DFT results

## Au2Cu2Sn (I4mm, no. 107), Pt_Au (10-fold site), substitution level 1/10
PBEsol results
density of states within about 0.4 eV of the Fermi level: 0.321 states/eV per atom